DFT results

r²SCAN with spin–orbit coupling run on Cu2ZrSe2S (C2/m, monoclinic), holes in the valence band (remark: The undoped crystal's own electrons and holes change the coefficient by 10 μV/K or more up to 10¹⁸ per cm³ at 600 K and up to 10¹⁹ at 900 K, and the second set's often at heavier doping and lower temperature too. Those values hang on the gap, and on giving electrons and holes the same relaxation time. r2SCAN usually makes a gap too narrow) finished: thermopower at 900 K for a doping level of 1e+18 cm⁻³ = 0 μV K⁻¹
HSE06 with spin–orbit coupling run on HfGeTe (P4/nmm, tetragonal), holes in the valence band finished: thermopower at 900 K for a doping level of 1e+18 cm⁻³ = 4 μV K⁻¹, thermopower at 900 K for a doping level of 1e+19 cm⁻³ = 4 μV K⁻¹, thermopower at 900 K for a doping level of 1e+20 cm⁻³ = 4 μV K⁻¹, thermopower at 900 K for a doping level of 1e+21 cm⁻³ = 7 μV K⁻¹
HSE06 with spin–orbit coupling run on Bi2Ge2Se5 (P-3m1), electrons finished: thermopower at 900 K for a doping level of 1e+18 cm⁻³ = 44 μV K⁻¹
HSE06 run on antiperovskite Dy3AlC, holes in the valence band finished: thermopower at 900 K for a doping level of 1e+18 cm⁻³ = -21 μV K⁻¹, thermopower at 900 K for a doping level of 1e+19 cm⁻³ = -19 μV K⁻¹, thermopower at 900 K for a doping level of 1e+20 cm⁻³ = -2 μV K⁻¹, thermopower at 900 K for a doping level of 1e+21 cm⁻³ = 93 μV K⁻¹
HSE06 with spin–orbit coupling run on SrBiSbO6 (P-31c, trigonal), holes in the valence band (remark: The holes are so heavy that they may hop rather than move in bands, which the calculation assumes) finished: thermopower at 900 K for a doping level of 1e+18 cm⁻³ = 884 μV K⁻¹, thermopower at 900 K for a doping level of 1e+19 cm⁻³ = 686 μV K⁻¹, thermopower at 900 K for a doping level of 1e+20 cm⁻³ = 487 μV K⁻¹, thermopower at 900 K for a doping level of 1e+21 cm⁻³ = 289 μV K⁻¹
HSE06 with spin–orbit coupling run on MgS (R3m, rhombohedral), free carriers (electrons) finished: thermopower at 900 K for a doping level of 1e+18 cm⁻³ = -471 μV K⁻¹, thermopower at 900 K for a doping level of 1e+19 cm⁻³ = -276 μV K⁻¹, thermopower at 900 K for a doping level of 1e+20 cm⁻³ = -118 μV K⁻¹
HSE06 with spin–orbit coupling run on Bi2S3 (R-3m, rhombohedral), holes in the valence band finished: thermopower at 900 K for a doping level of 1e+18 cm⁻³ = 20 μV K⁻¹
HSE06 with spin–orbit coupling run on ZrP2 (Pnma, orthorhombic), holes in the valence band finished: thermopower at 900 K for a doping level of 1e+20 cm⁻³ = -6 μV K⁻¹, thermopower at 900 K for a doping level of 1e+21 cm⁻³ = 3 μV K⁻¹